DFT results

Formula; Space group; Case; Method; Remark; Result
double perovskite La₂MgRhO₆; -; (111)-oriented surface, 4 O termination above O; r2SCAN meta-GGA; -; mean in-plane tensile surface stress 0.8 N/m
2H delafossite cuprous ferrite; -; (112̄0)-oriented surface, CuFeO₂ termination above CuFeO₂, from the bulk band edges; HSE06 hybrid DFT; -; E_vac − E_VBM 5.30 eV
pentafluorophenylsilver; Cmcm, No. 63; V_C, 4c site (0, 0.4, 0.25); r²SCAN+rVV10 with HSE06 band edges; further charges may be stable; "no. of unpaired electrons for defect charge 0 2; no. of unpaired electrons for defect charge -1 1; no. of unpaired electrons for defect charge -2 0.00"
barium tin oxide (BaSn₂O₃); C2/c, No. 15; V_O, Wyckoff position 4e at (0, 0.63, 0.25); HSE06 hybrid DFT; further charges may be stable; "transition level ε(+2/+1) measured from the VBM 0.28 eV; transition level ε(+2/+1) measured down from the CBM 1.44 eV; transition level ε(+1/0) measured from the VBM 0.59 eV; transition level ε(+1/0) measured down from the CBM 1.14 eV"
silver cobalt sulfide (AgCo₂S₄); Fd3̄m, No. 227; neutral V_Co, at the Co-rich extreme; r2SCAN meta-GGA; ends as S on Co's site beside a vacancy of S; "E_f (unrelaxed) 4.01 eV; ΔM_tot 0.0 Bohr magnetons"
tin disulfide; R3̄m, No. 166; Ni_Sn, 6c site at fractional coordinates (0, 0, 0.44), growth optimized for forming this defect; r²SCAN+rVV10 with HSE06 band edges; further charges may be stable; "charge-state +2 formation energy (E_F at the VB maximum) 0.72 eV; charge-state 0 formation energy (E_F at the VB maximum) 0.99 eV; charge-state -1 formation energy (E_F at the VB maximum) 2.72 eV; charge-state -2 formation energy (E_F at the VB maximum) 5.06 eV"
chalcopyrite CuBSe₂; -; V_Se; r²SCAN with HSE06 band edges; further charges may be stable; "transition level ε(+2/0) measured from the VBM 0.03 eV; transition level ε(+2/0) measured down from the CBM 2.36 eV; transition level ε(0/−1) measured from the VBM 1.05 eV; transition level ε(0/−1) measured down from the CBM 1.34 eV"
calcium orthostannate; Imma, No. 74; Sn_Ca, 4a site at x = 0, y = 0, z = 0, growth conditions giving the lowest defect formation energy; r²SCAN with HSE06 band edges; further charges may be stable; charge-state +2 formation energy (E_F at the VB maximum) -5.34 eV